Calculated properties

Calculations on K2Mg3F8 (C2/m) with G0W0@r2SCAN yield a calculated Eg^G₀W₀ of 11.65 eV, a calculated Eg − (E_VBM − E_outer-core) in G0W0 of 1.65 eV, a depth of the outermost core band below the VBM (G0W0) of 10.00 eV, a calculated G0W0 band gap minus upper valence band width of 8.56 eV, a width of the forbidden region directly above the outer core band of 6.91 eV and a G0W0 upper valence band width of 3.10 eV.